DFT results

SevenNet-l3i5 (machine-learned potential) predicts that Au2Ag2Ga (C2/c) (remark: without LO-TO splitting) has a highest zone-center phonon frequency of 160 cm-1.
HSE06 predicts that ScMo2AlIn3 (Fmm2, no. 42) has a calculated band gap of 0.0 eV.